- NbW4TiC6 (P-6m2): PBEsol (remark: without LO-TO splitting) top zone-centre optical mode 744 cm⁻¹
- Al2 Ga3 N6 Sc1 (P-4m2): r2SCAN (remark: without LO-TO splitting) top zone-centre optical mode 796 cm⁻¹
- Ag3 Au1 Se1 Te1 (R3), (0001) in-plane biaxial strain of -0.8%: PET-MAD-S 1.6 (machine-learned potential) (remark: without LO-TO splitting) top zone-centre optical mode 191 cm⁻¹
- Ga3 Y1 (Pm-3m): r2SCAN (remark: without LO-TO splitting) top zone-centre optical mode 212 cm⁻¹
- Cu1 P1 S3 (P4_2/mnm), at 6 gigapascals: PBEsol (remark: without LO-TO splitting) top zone-centre optical mode 579 cm⁻¹
- Al1 As2 Ga3 P2 (R3m), (11-20) in-plane biaxial strain of +1%: r2SCAN (remark: without LO-TO splitting) top zone-centre optical mode 430 cm⁻¹
- Ge2 O8 Si1 Sn1 (Cmmm): PBEsol (remark: without LO-TO splitting) top zone-centre optical mode 833 cm⁻¹
- Cd2 Pb4 Se5 Te1 (P-3m1), (0001) in-plane biaxial strain of +0.75%: r2SCAN (remark: without LO-TO splitting) top zone-centre optical mode 153 cm⁻¹
- Ca1 Ir2 O6 (P-31m): r2SCAN (remark: doubtful; without LO-TO splitting) top zone-centre optical mode 658 cm⁻¹
- Al1 In1 La1 Y1 (F-43m), lattice parameters set to LaYInZn values: r2SCAN (remark: without LO-TO splitting) top zone-centre optical mode 207 cm⁻¹
- O7 Si2 Y2 (Fd-3m): MACE-MPA-0 (machine-learned potential) (remark: without LO-TO splitting) top zone-centre optical mode 738 cm⁻¹
- Cd1 Ge1 N2 (I-42d): r2SCAN (remark: without LO-TO splitting) top zone-centre optical mode 785 cm⁻¹
- Cl1 Ge1 Sr1 (R-3m): r2SCAN (remark: without LO-TO splitting) top zone-centre optical mode 222 cm⁻¹
- Ag1 La1 Si1 (I4_1md), (001) in-plane biaxial strain of -1.2%: PBEsol (remark: without LO-TO splitting) top zone-centre optical mode 311 cm⁻¹
- Zr2S3Te (P3m1), +1% biaxial strain in the (0001) plane, other dimensions held: r2SCAN+rVV10 (remark: without LO-TO splitting) top zone-centre optical mode 322 cm⁻¹
- Ti2CuAl9 (P-3m1): HSE06 (remark: without LO-TO splitting) top zone-centre optical mode 381 cm⁻¹
- F8 Na6 Sr1 (R-3), lattice parameters set to SrAg6F8 values: PBEsol (remark: doubtful: it relaxed to a cell whose proportions differ from the given one's by over 8%; without LO-TO splitting) top zone-centre optical mode 351 cm⁻¹
- Mo2 Ni1 Ru1 (Pmm2): PET-OMat-S (machine-learned potential) (remark: without LO-TO splitting) top zone-centre optical mode 220 cm⁻¹
- ordered Li2S0.5Se0.5 (R-3m): PET-OMAD-S+D3(BJ) (machine-learned potential) (remark: without LO-TO splitting) top zone-centre optical mode 428 cm⁻¹
- ordered Sn0.9Si0.1 (R3m): GFN1-xTB (tight binding) (remark: without LO-TO splitting) top zone-centre optical mode 326 cm⁻¹
- full-Heusler TiFe2Sn: HSE06 (remark: without LO-TO splitting) top zone-centre optical mode 294 cm⁻¹
- Ni1 Ru1 Ti1 W1 (Pmmm): PET-OMat-S (machine-learned potential) (remark: without LO-TO splitting) top zone-centre optical mode 289 cm⁻¹
- LaGaSe2 (Pmn21): PBEsol (remark: without LO-TO splitting) top zone-centre optical mode 226 cm⁻¹
- L12 Pt3Al, (001) in-plane biaxial strain of -1.2%: PBEsol (remark: without LO-TO splitting) top zone-centre optical mode 232 cm⁻¹
- H2 K1 Na1 Pd1 (I4mm): PBEsol (remark: without LO-TO splitting) top zone-centre optical mode 1748 cm⁻¹
- Cd1 Sn1 Te4 Zn2 (C2/m), (010) in-plane biaxial strain of +2%: r2SCAN (remark: without LO-TO splitting) top zone-centre optical mode 140 cm⁻¹
- AuPbBi (P3m1): r2SCAN (remark: doubtful: it relaxed to a cell whose proportions differ from the given one's by over 8%; without LO-TO splitting) top zone-centre optical mode 118 cm⁻¹
- Ag1 Ga3 Sc2 (Pmm2), at 16 gigapascals: PET-OMat-S (machine-learned potential) (remark: without LO-TO splitting) top zone-centre optical mode 299 cm⁻¹
- Ga1 In3 P1 Sb3 (Pm): PET-OMat-S (machine-learned potential) (remark: without LO-TO splitting) top zone-centre optical mode 266 cm⁻¹
- N4 Nb1 Ru1 V2 (P3m1): PBEsol (remark: without LO-TO splitting) top zone-centre optical mode 611 cm⁻¹
- Y6Zn3AlGa2 (Immm): PET-OMat-S (machine-learned potential) (remark: without LO-TO splitting) top zone-centre optical mode 246 cm⁻¹
- Rh1 Ti3 (Pm-3n): PBEsol (remark: without LO-TO splitting) top zone-centre optical mode 312 cm⁻¹